BeTe (P4/nmm, #129)
functional: HSE
calculated direct band gap: 2.66 eV
experimental value: BeTe (F-43m): smallest direct gap = 4.1 eV (298 K)

LiMnO₂ (Pnma, #62)
functional: r2SCAN+U+rVV10
calculated direct band gap: 2.00 eV

RbLi₂As (Pmmn, #59)
functional: HSE
calculated direct band gap: 1.25 eV

CrWF₆ (Fm3̄m, #225)
functional: r2SCAN+U
calculated direct band gap: 3.06 eV

Cs₂HgZnF₆ (P6̄m2, #187)
functional: HSE
calculated direct band gap: 4.45 eV

Cs₂TiBr₆ (Fm3̄m, #225)
functional: HSE
calculated direct band gap: 2.78 eV

Sr₂NiUO₆ (P2₁/c, #14)
functional: r2SCAN+U
calculated direct band gap: 1.99 eV

TlO (R3̄m, #166)
functional: HSE
calculated direct band gap: 0.98 eV

MnCl2 (I-42d)
functional: r2SCAN+U
calculated direct band gap: 4.93 eV

CaY₂S₄ (Pnma, #62)
functional: HSE
calculated direct band gap: 2.46 eV
crystal density: 3.47 g cm⁻³
energy relative to competing phases: 4 meV atom⁻¹
experimental value: density = 3.48 g/cm³ (Yb3S4 type, low-temperature modification, X-ray)

K₂PtH₄ (P4₂/mnm, #136)
functional: HSE
calculated direct band gap: 4.45 eV

ilmenite MgSnO₃
functional: PBE0
calculated direct band gap: 5.55 eV
crystal density: 5.64 g cm⁻³
energy relative to competing phases: 15 meV atom⁻¹

Al₂WO₆ (P3̄1m, #162)
functional: r²SCAN
calculated direct band gap: 3.26 eV

Li₂CdSiSe₄ (I4̄, #82)
functional: HSEsol
calculated direct band gap: 3.52 eV
crystal density: 4.13 g cm⁻³
energy relative to competing phases: 6 meV atom⁻¹

MgTeO₃·6H₂O (R3, #146)
functional: r2SCAN+D3
calculated direct band gap: 4.93 eV

Rb₂KIrO₆ (C2/m, #12), spin polarization neglected
functional: r²SCAN
calculated direct band gap: 0.66 eV